monoclinic HfO2, Zr dopant on a Hf site (Zr_{Hf}), charge state q = 0 by r2SCAN meta-GGA => nearest-neighbor Zr–O distance 2.05 Å, k_stretch(Zr–O) for the nearest O 7.3 eV/Å², Zr–O distance to the 2nd nearest O atom 2.06 Å, Zr–O stretching force constant for the 2nd nearest O atom 6.5 eV/Å², Zr–O distance (3rd nearest O atom) 2.15 Å, Zr–O bond-stretching force constant k (3rd closest O atom) 4.2 eV/Å²